r²SCAN gives Ti3AlN [Cmcm] a B0 of 157 GPa. r²SCAN gives Cu3NiTe3Se [R3m] a B0 of 31 GPa. HSE06 predicts that MgAlGaSe2Te2 [C2] has a B0 of 38 GPa. GGA-PBEsol predicts that HfAu2Al [P63/mmc] has a B0 of 158 GPa. r2SCAN+D3(BJ) gives Au3Te6Br2Cl [P1] a B0 of 36 GPa. PET-OMat-S (machine-learned potential) predicts that Mg2Pb3GeSn2Se8 [C2/m] has a B0 of 50 GPa. GGA-PBEsol gives BaAu2InBi [I-4m2] a B0 of 63 GPa. EAM (force field) predicts that TaFePt2 [I4/mmm] has a B0 of 227 GPa.